First-principles data

With hybrid DFT (HSE06), we obtain for Ce at the Li position (Ce_Li) in Rb2Li2SiO4 (P-1, No. 2) an ε(+2/+3) − Ev of 0.16 eV, an Ec − ε(+2/+3) of 5.57 eV, an ε(+1/+2) − Ev of 4.15 eV, an Ec − ε(+1/+2) of 1.58 eV, an ε(0/+1) − Ev of 5.09 eV and an Ec − ε(0/+1) of 0.64 eV.
With r2SCAN with HSE06 band edges, we obtain for antisite Sr on the Cu sublattice (Sr_Cu) in SrCu2O2 (I41/amd, No. 141) (remark: further charges may be stable) an ε(−1/+1) − Ev of 2.82 eV and an Ec − ε(−1/+1) of 0.37 eV.
Calculations on the Te-C pair (Te_As–C_As) in CuAu-type In0.5Ga0.5As (an ordered alloy) with DFT (r2SCAN) yield a minimum computed energy of the pair at 5.87 Å relative to the pair at its shortest separation (total charge 0) of 0.14 eV and a minimum computed energy of the pair at 5.92 Å relative to the pair at its shortest separation (total charge 0) of 0.14 eV.
With r2SCAN+U, we obtain for the La3VO6(1 0 0) surface (Cmc21, No. 36) (a half-occupied layer of O termination above La, a half-occupied layer of O and LaVO2, from the bulk band edges) an EA of 1.48 eV.